{"formula": "AlPdZr2(110) surface", "sg": "#123", "case": "8.5 Å thick", "xc": "DFT-r2SCAN", "surface energy [J m⁻²]": 1.65}